- MgP2SnS6 (No. 5), 2D slab, 1 monolayer: rev-vdW-DF2 reciprocal of the direction-averaged inverse hole effective mass 0.824 m₀